Pd1 Pt1 S1 Se3 (space group P21, No. 4)
functional: rev-vdW-DF2
a-axis lattice constant: 5.815 Å
lattice parameter b: 5.679 Å
c: 7.892 Å
density: 7.272 g/cm³
mean NN distance: 2.378 Å
angle between the a and c axes of the conventional cell: 91.21 deg

wurtzite ZnS
functional: HSE06@PBE
calculated minimum vertical band gap: 3.489 eV
expt.: band gap = 3.91 eV (2H, 2 K, gap at Gamma)

Ba2 O6 Sn1 Zr1 (space group P4/mmm, No. 123), indium at the tin position, 1 in every 4 substituted
functional: DFT-PBEsol
remark: doubtful
total spin magnetic moment of the cell: 0.435 Bohr magnetons
maximum local spin moment: 0.022 Bohr magnetons

I6 Mn1 Ti1 (space group R3, No. 146), freestanding sheet, 2-layer stack
functional: rev-vdW-DF2
ionization energy: 5.67 eV